Computed values

the reaction Rh(EtCp)(cod)* → Rh(cyclo[CH2CH2CHCHCH2CHCHCH])(EtCp)* + H* on Rh(111) precovered with 5.7 NH per nm² (1.57 nm² cell, cod: 1,5-cyclooctadiene) was studied in rev-vdW-DF2 (remark: this method missed its lab check on clean surfaces' barriers), where its transition-state energy relative to the adsorbed reactant equals 1.11 eV.